{"formula": "orthorhombic MgSn2O5", "sg": "Cmcm", "xc": "DFT (r2SCAN)", "band gap E_g neglecting spin-orbit coupling (r2SCAN) [eV]": 2.63}
{"formula": "monoclinic K2Mg3Br8", "sg": "C2/m", "xc": "DFT (r2SCAN)", "band gap E_g neglecting spin-orbit coupling (r2SCAN) [eV]": 4.80}
{"formula": "beta-K2Te2", "sg": "P63/mmc", "xc": "DFT (r2SCAN)", "band gap E_g neglecting spin-orbit coupling (r2SCAN) [eV]": 0.97}
{"formula": "CsRbAu2ZrTe4", "sg": "P2", "xc": "DFT (r2SCAN)", "band gap E_g neglecting spin-orbit coupling (r2SCAN) [eV]": 1.48}